Simulation summary

| formula | space group | method | result |
|---|---|---|---|
| Ni1 Sr7 | C2/c, #15 | r2SCAN | V_zz at the Ni nucleus -0.52 ×10²¹ V/m²; η_Q(Ni) 0.46; absolute value of the nuclear quadrupole coupling constant of nickel 2.05 MHz; highest ν_NQR(Ni) 1.06 MHz |
| Am1 O6 Ra2 Ta1 | R-3, #148 | r²SCAN shifted to the HSE06 gap | direct absorption onset at α = 1 μm⁻¹ 3.20 eV; calculated excess of the optical onset over the energy gap 0.27 eV; direct absorption onset at α = 10 μm⁻¹ 3.24 eV; absorption coefficient at 589 nm from direct transitions 0.00 per μm; photovoltaic efficiency limit of a 0.5 μm film from direct optical transitions 1.5 % |